Simulation summary

Ba2Nb2O7 (Cmc21), (100) surface, ending in Ba2Nb2O7 over Ba2Nb2O7 by r2SCAN => filled surface-state position with respect to the VB maximum 0.56 eV, bulk CBM minus lowest unoccupied surface-state energy 0.42 eV, average surface stress (f$_{xx}$ + f$_{yy}$)/2 (positive in tension) 0.2 N/m
BaPdWO6 (P312), (11-20) surface, ending in O over O by r2SCAN => theoretical surface band gap 0.50 eV
Ti$_6$Ga$_2$O (Fm$\bar{3}$m, No. 225), (111)-oriented surface, terminated by Ti$_3$Ga over Ti$_3$Ga, from the bulk band edges by r2SCAN => VBM depth below vacuum 4.47 eV
NdRhSi$_3$ (I4mm, No. 107), (101)-oriented surface, terminated by a half-occupied layer of Nd over Si by r2SCAN => E$_{vac}$ − E$_F$ 3.08 eV
ordered In$_{0.75}$Al$_{0.25}$As (P$\bar{4}$3m, No. 215), Cr-on-In substitution (CrIn), at the chemical potential limit most favorable to the defect by r2SCAN+rVV10 with HSE06 band edges => defect formation energy at the valence band maximum (q = +2) 2.00 eV, defect formation energy at the valence band maximum (q = +1) 1.16 eV, defect formation energy at the valence band maximum (q = 0) 1.46 eV, defect formation energy at the valence band maximum (q = -1) 2.19 eV, defect formation energy at the valence band maximum (q = -2) 3.92 eV
LaMn3Cr4O12 (Im-3), (110) surface, ending in 2 O over Mn2Cr2O2, from the bulk band edges by r2SCAN+U => conduction band minimum below the vacuum level 4.35 eV
K$_2$Y$_4$Cu$_4$Se$_9$ (C2/m, No. 12), (001)-oriented surface, terminated by Cu over Se, from the bulk band edges by HSE06 => VBM depth below vacuum 5.31 eV
CaIrO$_4$ (P2$_1$, No. 4), (001)-oriented surface, terminated by Ca over 2 O by r2SCAN => local magnetic moment of the topmost O atoms 0.41 μB, local magnetic moment of the topmost Ir atoms 0.78 μB
skutterudite BaPt$_4$Ge$_{12}$, neutral Ba-site vacancy (VBa), Ba-rich growth conditions by r2SCAN => unrelaxed defect formation energy 4.66 eV, total moment difference (final − initial) 0.0 μB
KOH (P21/c), (001) surface, ending in H over O, from the bulk band edges by r2SCAN => VBM depth below vacuum 4.62 eV
La$_2$PdAu$_3$Ge$_4$ (P4mm, No. 99), (001)-oriented surface, terminated by a half-occupied layer of La over Au and, on the other side, terminated by a half-occupied layer of La over Ge by r2SCAN => average surface formation energy 1.39 J/m2, mean tensile surface stress averaged over in-plane directions 0.4 N/m
tetragonal perovskite BaTiO$_3$, Co-on-Ba substitution (CoBa) by r2SCAN with HSE06 band edges (remark: further charges may be stable; By its imaginary polar vibration the perfect crystal would distort at 0 K, and these numbers are for the undistorted form) => (+1/+2) level relative to the valence band maximum 0.53 eV, (+1/+2) level's depth below the conduction band minimum 2.78 eV, (0/+1) level relative to the valence band maximum 1.88 eV, (0/+1) level's depth below the conduction band minimum 1.43 eV
β-Si3N4 (P63/m), Mg on Si's site next to O on N's site by PBE0 (remark: the host may rearrange around Mg_Si–O_N(-3)) => (−3/−1) level relative to the valence band maximum 5.90 eV
AgAuO$_2$ (P2$_1$/c, No. 14), O-site vacancy (VO) by HSE06 => (−1/0) level relative to the valence band maximum 1.32 eV, (−1/0) level's depth below the conduction band minimum 0.49 eV, (−2/−1) level relative to the valence band maximum 1.77 eV, (−2/−1) level's depth below the conduction band minimum 0.05 eV
AgCu2PS4 (Pmn21), Mg on Cu's site by DD-RSH-CAM (remark: further charges may be stable) => (−1/+1) level relative to the valence band maximum 2.47 eV, (−1/+1) level's depth below the conduction band minimum 0.39 eV
(In$_x$La$_{1-x}$)$_2$O$_3$ (x = 0.25) (Ia$\bar{3}$, No. 206), disordered solid solution by r2SCAN => alloy mixing energy E$_{mix}$ 64.8 meV/atom, Ω (regular solution model) 0.864 eV per shared site, theoretical density 6.12 g/cm^3, excess volume relative to Vegard's law 0.3 %